Compound & Symmetry & Case & Theory & Computed electronic band gap [eV] & measured \\
\hline
1T-zirconium disulfide & - & - & rev-vdW-DF2 & 0.76 & band gap = 1.82 eV \\
alpha-TeO2 & P41212 & on the r2SCAN structure & PBEsol-1/2 & 4.16 & optical gap = 3.75 eV (α) \\
normal spinel magnesium aluminate & - & geometry optimized with r2SCAN & PBEsol-1/2 & 8.03 & - \\
aragonite calcium carbonate & Pnma & - & BLYP & 4.25 & - \\